Calculated properties

The 193Ir Mössbauer spectrum of GeIr2Se5 in P2/m was studied in r2SCAN+rVV10, where its mean IS (vs. metallic Ir) equals -0.55 mm/s.

Within r2SCAN, the 193Ir Mössbauer spectrum of Mn2Rh3Ir3 in Pmmm is found to have a mean IS (vs. metallic Ir) of 0.69 mm/s.

Within r2SCAN, recoil-free γ-ray resonance absorption by iridium-193 in Ca₂Ir₄ZnSi₃ in No. 115 is found to have a mean IS (vs. metallic Ir) of 0.74 mm/s.

Within r2SCAN, the 193Ir Mössbauer spectrum of ZrNbIr6 in P4/mmm is found to have a mean IS (vs. metallic Ir) of 0.60 mm/s.

Within r2SCAN, recoil-free γ-ray resonance absorption by iridium-193 in RuIr₅ in No. 123 is found to have a mean IS (vs. metallic Ir) of 0.20 mm/s.

Recoil-free γ-ray resonance absorption by iridium-193 in Zr₂CoIr₃Si₄ in No. 115 was studied in r2SCAN, where its mean IS (vs. metallic Ir) equals 1.11 mm/s.

Recoil-free γ-ray resonance absorption by iridium-193 in Sm₅Ir₃ in No. 130 was studied in r2SCAN, where its mean IS (vs. metallic Ir) equals 2.43 mm/s.

Recoil-free γ-ray resonance absorption by iridium-193 in W₂Ni₃Ir₄ in No. 12 was studied in r2SCAN, where its mean IS (vs. metallic Ir) equals 0.87 mm/s.

Within r2SCAN, recoil-free γ-ray resonance absorption by iridium-193 in Ce₂TaIr₄Si₃ in No. 115 is found to have a mean IS (vs. metallic Ir) of 0.84 mm/s.

Within r2SCAN, recoil-free γ-ray resonance absorption by iridium-193 in Mg₂Ir₃Ge₂ in No. 166 is found to have a mean IS (vs. metallic Ir) of -0.37 mm/s.

Within r2SCAN, recoil-free γ-ray resonance absorption by iridium-193 in Ti₃RhIr₂ in No. 65 is found to have a mean IS (vs. metallic Ir) of 1.42 mm/s.

The 193Ir Mössbauer spectrum of Nb2Rh3Ir3 in Pmmm was studied in r2SCAN, where its mean IS (vs. metallic Ir) equals 0.85 mm/s.

Within r2SCAN, recoil-free γ-ray resonance absorption by iridium-193 in Y₅ScIr₆ in No. 65 is found to have a mean IS (vs. metallic Ir) of 1.29 mm/s.

Within r2SCAN, the 193Ir Mössbauer spectrum of Fe4Ir15Pd in P4/mmm is found to have a mean IS (vs. metallic Ir) of 0.31 mm/s.

Within r2SCAN, recoil-free γ-ray resonance absorption by iridium-193 in NiIr₅Ga₆ in No. 10 is found to have a mean IS (vs. metallic Ir) of -0.95 mm/s.

Recoil-free γ-ray resonance absorption by iridium-193 in La₂TaIr₄Si₃ in No. 115 was studied in r2SCAN, where its mean IS (vs. metallic Ir) equals 0.78 mm/s.

Recoil-free γ-ray resonance absorption by iridium-193 in HfTi₄Ir₅ in No. 123 was studied in r2SCAN, where its mean IS (vs. metallic Ir) equals 1.23 mm/s.

Within r2SCAN, recoil-free γ-ray resonance absorption by iridium-193 in La₂Ir₅Si₄ in No. 69 is found to have a mean IS (vs. metallic Ir) of 0.12 mm/s.

Within r2SCAN, the 193Ir Mössbauer spectrum of MoIr5Ga4 in P4/mmm is found to have a mean IS (vs. metallic Ir) of -0.55 mm/s.

Within r2SCAN, recoil-free γ-ray resonance absorption by iridium-193 in ThIrGa in No. 189 is found to have a mean IS (vs. metallic Ir) of 1.56 mm/s.

Within r2SCAN, recoil-free γ-ray resonance absorption by iridium-193 in V₂MnNiIr₂Al₂ in No. 115 is found to have a mean IS (vs. metallic Ir) of 1.18 mm/s.

Within r2SCAN, the 193Ir Mössbauer spectrum of RuIr5Ga4 in P4/mmm is found to have a mean IS (vs. metallic Ir) of -0.55 mm/s.

Within r2SCAN, recoil-free γ-ray resonance absorption by iridium-193 in La₂ScIr₄Ge₃ in No. 115 is found to have a mean IS (vs. metallic Ir) of 0.39 mm/s.

Within r2SCAN, the 193Ir Mössbauer spectrum of Tm5Ir3 in P4/ncc is found to have a mean IS (vs. metallic Ir) of 2.58 mm/s.

Within r2SCAN, recoil-free γ-ray resonance absorption by iridium-193 in YZr₃Ir₂ in No. 26 is found to have a mean IS (vs. metallic Ir) of 2.40 mm/s.

Recoil-free γ-ray resonance absorption by iridium-193 in Cr₃Ir₅ in No. 38 was studied in r2SCAN, where its mean IS (vs. metallic Ir) equals 0.83 mm/s.

Within r2SCAN, the 193Ir Mössbauer spectrum of Ti2CoIr2CuAl2 in P-4m2 is found to have a mean IS (vs. metallic Ir) of 1.38 mm/s.

Within r2SCAN, recoil-free γ-ray resonance absorption by iridium-193 in La₆RhIr₂Au in No. 146 is found to have a mean IS (vs. metallic Ir) of 3.66 mm/s.

Within r2SCAN, the 193Ir Mössbauer spectrum of Ca2Ir2GaAl3 in Cm is found to have a mean IS (vs. metallic Ir) of 1.21 mm/s.

Recoil-free γ-ray resonance absorption by iridium-193 in Ti₆TaIr₅ in No. 65 was studied in r2SCAN, where its mean IS (vs. metallic Ir) equals 1.37 mm/s.

Within r2SCAN, recoil-free γ-ray resonance absorption by iridium-193 in Sc₅MnIr₆ in No. 71 is found to have a mean IS (vs. metallic Ir) of 0.86 mm/s.

Recoil-free γ-ray resonance absorption by iridium-193 in VMo₄Ir₅ in No. 123 was studied in r2SCAN, where its mean IS (vs. metallic Ir) equals 1.08 mm/s.